DFT results

When cubic AuLi2Zn (F-43m) is calculated with LAK, the formation energy is -0.41 eV per atom.
We ran HISS on cubic SSnTe (F-43m) (remark: doubtful) and found that its theoretical band gap is 0.50 eV.
When monoclinic Br6CdSn2 (C2/m) is calculated with rVV10, the electron effective mass is 0.54 electron masses.
When orthorhombic Al2Mo3V6Zn (Immm) is calculated with MACE-MPA-0 (machine-learned potential), the volume is 14.1 Å³ per atom.
When hexagonal Al3O6Sc (P-6m2) is calculated with SCAN+rVV10, the volume is 10.0 Å³ per atom.
When orthorhombic CaO3V (Cmcm) is calculated with r2SCAN, the formation energy is -2.99 eV per atom.
When face-centered cubic Au (+2% uniaxial strain parallel to [110]) is calculated with HSE06, the theoretical band gap is 0.00 eV. In experiments on unstrained Au (Fm-3m), the band gap is 0 eV (a metal, no gap).
When HfTi5C3N3 (P4mm) is calculated with HSE06, the formation energy is -1.41 eV per atom.
We ran SG4 on triclinic BaNbO7SrTa (P1) and found that its electron effective mass is 1.98 electron masses.
When cubic Au3V (Pm-3m) is calculated with r2SCAN, the magnetic moment is 0.89 μB per atom.
When Ag2HgSnSTe3 (Cm) is calculated with HSE06, the electron effective mass is 0.07 electron masses.
We ran r²SCAN+D3(BJ) on rhombohedral AlN5Sb4 (R3m) (with the lattice vectors of In4AlN5) and found that its density of states within about 0.2 eV of the Fermi level is 0.303 states/eV per atom.
We ran PBEsol on CuGaW2O6 (R3) (-0.8% biaxial strain in the (0001) plane) (remark: without LO-TO splitting) and found that its highest zone-center phonon is 647 cm⁻¹.
We ran HSE06 on tetragonal MnN (I4/mmm) and found that its theoretical band gap is 0.00 eV.
When rhombohedral AuBiS2 (R-3m) (+0.75% equibiaxial strain in (0001)) is calculated with HSE06, the theoretical smallest direct gap is 2.258 eV, the energy relative to the unstrained cell is 0.541 meV/atom and the mean in-plane stress, positive in tension is 0.400 GPa.
When tetragonal AgPd (P4/mmm) (3/3 superlattice) is calculated with SG4, the volume is 15.5 Å³ per atom.
We ran PET-OMat-S (machine-learned potential) on tetragonal GeIn4S3 (I4/mmm) (+2% uniaxial strain parallel to [100]) and found that its energy relative to the unstrained cell is 2.250 meV/atom and its uniaxial stress, positive in tension is 1.522 GPa.
We ran r2SCAN on HfSiO4 (I41/amd) (-1% biaxial strain in the (100) plane) and found that its lattice constant c is 5.912 Å, its density is 7.052 g/cm³, its mean distance to the nearest neighbour is 1.695 Å, its shortest distance from Si to its first shell of neighbours is 1.615 Å, its longest distance from Si to its first shell of neighbours is 1.616 Å and its strain normal to the (100) plane is 0.508 %. In the lab, unstrained HfSiO4 (hafnon (zircon type), I41/amd) shows a = 6.572, c = 5.963 Å (synthetic). In the lab, unstrained HfSiO4 (tetragonal, I41/amd) shows a density of 7 g/cm³ (298 K).
We ran PBEsol on PdPtAgZn (I4/mmm) and found that its elastic constant C33 is 193.1 GPa, its elastic constant C44 is 90.08 GPa, its Poisson's ratio (Hill average) is 0.375, its longitudinal speed of sound in a polycrystal is 4.238 km/s, its transverse speed of sound in a polycrystal is 1.895 km/s and its elastic Debye temperature is 259.7 K.
When tetragonal Al4MoNb7 (I4/mmm) is calculated with PBEsol, the bulk modulus is 169 GPa.
We ran PBEsol on tetragonal Ge2NiPtZr2 (P-4m2) and found that its hole mass (harmonic mean over directions) is 0.484 m_e, its shear modulus (Hill average) is 73.87 GPa, its Young's modulus (Hill average) is 191.1 GPa, its elastic constant C11 is 253.1 GPa and its elastic constant C12 is 89.69 GPa.
When monoclinic Ge2HfO8Pb (C2/m) is calculated with AM05, the hole mass (harmonic mean over directions) is 1.671 m_e.
We ran DD-RSH-CAM on trigonal AlGa2N4Sc (P3m1) (-4.5% biaxial strain in (0001), no Poisson relaxation) and found that its theoretical band gap is 4.48 eV.
When Zr6C2B (P-31m) is calculated with LDA (VWN), the density of states within about 0.2 eV of the Fermi level is 0.792 states/eV per atom.